According to scalar-relativistic r2SCAN, an isolated S⁰–Ru⁰ atom pair (lowest electronic state found, head-on collision, by centre-of-mass energy) (remark: not checked against measurements) has a distance of closest approach (at 1 eV) of 1.610 Å, a distance of closest approach (at 3 eV) of 1.551 Å, a distance of closest approach (at 10 eV) of 1.419 Å, a distance of closest approach (at 30 eV) of 1.238 Å, a distance of closest approach (at 100 eV) of 1.002 Å and a distance of closest approach (at 300 eV) of 0.784 Å.
At the scalar-relativistic CCSD(T) level, an isolated pair of neutral Sn and Os atoms (lowest electronic state found, head-on collision, by centre-of-mass energy) (remark: not checked against measurements; lacks spin-orbit coupling, which matters here) shows a distance of closest approach (at 1 eV) of 1.964 Å, a distance of closest approach (at 3 eV) of 1.895 Å, a distance of closest approach (at 10 eV) of 1.742 Å, a distance of closest approach (at 30 eV) of 1.526 Å and a distance of closest approach (at 100 eV) of 1.249 Å.
According to scalar-relativistic MP2, an isolated F⁰–I⁰ atom pair (lowest electronic state found, head-on collision, by centre-of-mass energy) (remark: not checked against measurements) has a distance of closest approach (at 1000 eV) of 0.4892 Å and a distance of closest approach (at 3000 eV) of 0.3217 Å.
At the scalar-relativistic r2SCAN level, an isolated Zn⁰–Ru⁰ atom pair (lowest electronic state found, head-on collision, by centre-of-mass energy) (remark: not checked against measurements) shows a distance of closest approach (at 1 eV) of 1.928 Å, a distance of closest approach (at 3 eV) of 1.781 Å, a distance of closest approach (at 10 eV) of 1.566 Å, a distance of closest approach (at 30 eV) of 1.331 Å, a distance of closest approach (at 100 eV) of 1.063 Å and a distance of closest approach (at 300 eV) of 0.829 Å.
At the scalar-relativistic r2SCAN level, an isolated Ne⁰–Rh⁰ atom pair (lowest electronic state found, head-on collision, by centre-of-mass energy) (remark: not checked against measurements) shows a distance of closest approach (at 1 eV) of 1.984 Å, a distance of closest approach (at 3 eV) of 1.702 Å, a distance of closest approach (at 10 eV) of 1.432 Å, a distance of closest approach (at 30 eV) of 1.190 Å, a distance of closest approach (at 100 eV) of 0.922 Å and a distance of closest approach (at 300 eV) of 0.689 Å.
At the scalar-relativistic MP2 level, an isolated pair of neutral Ar and Mn atoms (lowest electronic state found, head-on collision, by centre-of-mass energy) (remark: not checked against measurements) shows a distance of closest approach (at 1 eV) of 2.343 Å, a distance of closest approach (at 3 eV) of 1.927 Å, a distance of closest approach (at 10 eV) of 1.544 Å, a distance of closest approach (at 30 eV) of 1.225 Å, a distance of closest approach (at 100 eV) of 0.916 Å and a distance of closest approach (at 300 eV) of 0.699 Å.
At the scalar-relativistic MP2 level, an isolated V⁰–Rb⁰ atom pair (lowest electronic state found, head-on collision, by centre-of-mass energy) (remark: not checked against measurements; less sure, as one determinant describes the pair poorly) shows a distance of closest approach (at 1 eV) of 2.285 Å and a distance of closest approach (at 3 eV) of 1.960 Å.
At the scalar-relativistic Hartree-Fock level, an isolated pair of neutral Mg and Ar atoms (lowest electronic state found, head-on collision, by centre-of-mass energy) (remark: not checked against measurements) shows a distance of closest approach (at 1 eV) of 2.440 Å, a distance of closest approach (at 3 eV) of 1.932 Å, a distance of closest approach (at 10 eV) of 1.546 Å, a distance of closest approach (at 30 eV) of 1.244 Å, a distance of closest approach (at 100 eV) of 0.889 Å and a distance of closest approach (at 300 eV) of 0.622 Å.
At the scalar-relativistic ωB97M-V level, an isolated Ni⁰–Cd⁰ atom pair (lowest electronic state found, head-on collision, by centre-of-mass energy) (remark: not checked against measurements) shows a distance of closest approach (at 1000 eV) of 0.613 Å and a distance of closest approach (at 3000 eV) of 0.4422 Å.
At the scalar-relativistic r2SCAN level, an isolated O⁰–W⁰ atom pair (lowest electronic state found, head-on collision, by centre-of-mass energy) (remark: not checked against measurements) shows a distance of closest approach (at 300 eV) of 0.676 Å, a distance of closest approach (at 1000 eV) of 0.4773 Å and a distance of closest approach (at 3000 eV) of 0.3248 Å.
According to scalar-relativistic r2SCAN, an isolated B⁰–Xe⁰ atom pair (lowest electronic state found, head-on collision, by centre-of-mass energy) (remark: not checked against measurements) has a distance of closest approach (at 1 eV) of 2.108 Å, a distance of closest approach (at 3 eV) of 1.814 Å, a distance of closest approach (at 10 eV) of 1.485 Å, a distance of closest approach (at 30 eV) of 1.209 Å, a distance of closest approach (at 100 eV) of 0.895 Å and a distance of closest approach (at 300 eV) of 0.638 Å.
At the scalar-relativistic CCSD(T) level, an isolated Be⁰–Fe⁰ atom pair (lowest electronic state found, head-on collision, by centre-of-mass energy) (remark: not checked against measurements) shows a distance of closest approach (at 1 eV) of 1.682 Å, a distance of closest approach (at 10 eV) of 1.127 Å, a distance of closest approach (at 30 eV) of 0.881 Å, a distance of closest approach (at 100 eV) of 0.657 Å, a distance of closest approach (at 300 eV) of 0.4619 Å and a distance of closest approach (at 1000 eV) of 0.2884 Å.
According to scalar-relativistic LDA, an isolated pair of neutral He and Rb atoms (lowest electronic state found, head-on collision, by centre-of-mass energy) (remark: not checked against measurements) has a distance of closest approach (at 1 eV) of 1.904 Å, a distance of closest approach (at 3 eV) of 1.608 Å, a distance of closest approach (at 10 eV) of 1.269 Å, a distance of closest approach (at 30 eV) of 0.943 Å, a distance of closest approach (at 100 eV) of 0.639 Å and a distance of closest approach (at 300 eV) of 0.4282 Å.
According to scalar-relativistic r2SCAN, an isolated pair of neutral P and Ta atoms (lowest electronic state found, head-on collision, by centre-of-mass energy) (remark: not checked against measurements) has a distance of closest approach (at 1000 eV) of 0.569 Å and a distance of closest approach (at 3000 eV) of 0.4002 Å.
According to scalar-relativistic MP2, an isolated pair of neutral Cs and La atoms (lowest electronic state found, head-on collision, by centre-of-mass energy) (remark: not checked against measurements) has a distance of closest approach (at 3 eV) of 2.394 Å, a distance of closest approach (at 10 eV) of 2.075 Å, a distance of closest approach (at 30 eV) of 1.748 Å, a distance of closest approach (at 100 eV) of 1.383 Å and a distance of closest approach (at 300 eV) of 1.046 Å.
According to scalar-relativistic MP2, an isolated pair of neutral Br and Rb atoms (lowest electronic state found, head-on collision, by centre-of-mass energy) (remark: not checked against measurements) has a distance of closest approach (at 1 eV) of 2.076 Å, a distance of closest approach (at 3 eV) of 1.983 Å, a distance of closest approach (at 10 eV) of 1.778 Å, a distance of closest approach (at 30 eV) of 1.488 Å, a distance of closest approach (at 100 eV) of 1.149 Å and a distance of closest approach (at 300 eV) of 0.868 Å.
At the scalar-relativistic LDA level, an isolated pair of neutral H and C atoms (lowest electronic state found, head-on collision, by centre-of-mass energy) (remark: not checked against measurements) shows a distance of closest approach (at 1000 eV) of 0.0628 Å.
At the scalar-relativistic MP2 level, an isolated Mg⁰–Y⁰ atom pair (lowest electronic state found, head-on collision, by centre-of-mass energy) (remark: not checked against measurements; less sure, as one determinant describes the pair poorly) shows a distance of closest approach (at 1 eV) of 2.636 Å, a distance of closest approach (at 3 eV) of 2.140 Å and a distance of closest approach (at 10 eV) of 1.680 Å.
According to scalar-relativistic Hartree-Fock, an isolated Ga⁰–Lu⁰ atom pair (lowest electronic state found, head-on collision, by centre-of-mass energy) (remark: not checked against measurements) has a distance of closest approach (at 1000 eV) of 0.655 Å and a distance of closest approach (at 3000 eV) of 0.4789 Å.
At the scalar-relativistic Hartree-Fock level, an isolated Si⁰–Kr⁰ atom pair (lowest electronic state found, head-on collision, by centre-of-mass energy) (remark: not checked against measurements) shows a distance of closest approach (at 1 eV) of 2.352 Å, a distance of closest approach (at 3 eV) of 1.996 Å, a distance of closest approach (at 10 eV) of 1.645 Å, a distance of closest approach (at 30 eV) of 1.349 Å, a distance of closest approach (at 100 eV) of 1.023 Å and a distance of closest approach (at 300 eV) of 0.738 Å.
According to scalar-relativistic ωB97M-V, an isolated S⁰–Sb⁰ atom pair (lowest electronic state found, head-on collision, by centre-of-mass energy) (remark: not checked against measurements) has a distance of closest approach (at 1000 eV) of 0.577 Å and a distance of closest approach (at 3000 eV) of 0.3881 Å.
According to scalar-relativistic Hartree-Fock, an isolated Ar⁰–Lu⁰ atom pair (lowest electronic state found, head-on collision, by centre-of-mass energy) (remark: not checked against measurements) has a distance of closest approach (at 1 eV) of 2.568 Å, a distance of closest approach (at 3 eV) of 2.125 Å, a distance of closest approach (at 10 eV) of 1.758 Å, a distance of closest approach (at 30 eV) of 1.439 Å, a distance of closest approach (at 100 eV) of 1.094 Å and a distance of closest approach (at 300 eV) of 0.831 Å.
According to scalar-relativistic PBE0, an isolated Co⁰–As⁰ atom pair (lowest electronic state found, head-on collision, by centre-of-mass energy) (remark: not checked against measurements) has a distance of closest approach (at 1000 eV) of 0.555 Å and a distance of closest approach (at 3000 eV) of 0.3893 Å.
At the scalar-relativistic Hartree-Fock level, the Be–Be pair (neutral atoms, isolated) (lowest electronic state found, head-on collision, by centre-of-mass energy) (remark: not checked against measurements) shows a distance of closest approach (at 1000 eV) of 0.1269 Å and a distance of closest approach (at 3000 eV) of 0.0567 Å.